DFT results

Q: What does HSE06 give for Ga on Hf's site next to Sr on Hf's site in HfZrO4 (space group Pc) (an ordered alloy)?
A: The metastable transition level above valence band (-2/-3) is 1.50 eV and the metastable transition level below conduction band (-2/-3) is 4.09 eV.